{"compound": "Au2 Ba4 Sn21", "space_group": "Fmm2", "method": "DFT (r2SCAN)", "computed Eg [eV]": 0.0}
{"compound": "Be1 O3 Si1", "space_group": "Ibam", "method": "DFT (r2SCAN)", "computed Eg [eV]": 6.4}
{"compound": "As2 Ga1 Ge2 Li1 Si5", "space_group": "P31m", "method": "hybrid DFT (HSE06)", "computed Eg [eV]": 1.1}
{"compound": "Ba3Sc2IrO9", "space_group": "P-3m1", "method": "hybrid DFT (HSE06)", "computed Eg [eV]": 1.9}